First-principles data

DFT-r2SCAN gives CaPt3As in I4mm an abs(CQ) for As of 51.1 MHz and a highest As NQR frequency of 25.6 MHz.
DFT-r2SCAN gives La6Ru2Ge in C2/c an abs(CQ) for Ge of 36.9 MHz and a highest Ge NQR frequency of 5.99 MHz.
r2SCAN+U gives NbNiO₄ in I4₁md, No. 109 an abs(CQ) for Nb of 69.5 MHz and a highest Nb NQR frequency of 11.5 MHz.
r2SCAN+rVV10 gives C9H16ClCuNO8 in P-1 an abs(CQ) for Cu of 70.9 MHz, a highest Cu NQR frequency of 35.5 MHz, a Vzz at the Cl nucleus of 3.41 ×10²¹ V/m², a quadrupole asymmetry parameter for chlorine of 0.94, an abs(CQ) for Cl of 6.73 MHz and a highest Cl NQR frequency of 3.83 MHz.